Calculated properties

With DFT (r2SCAN), we obtain for a lanthanum-on-calcium substitution in CaPd6Y in P4/mmm (1/4 substitution) a cell length a of 4.109 angstrom, a lattice constant c of 8.215 angstrom, a mean dopant–neighbour distance over the 12 closest atoms of 2.942 angstrom and a ΔV/V (per-atom volumes) of 0.996 %.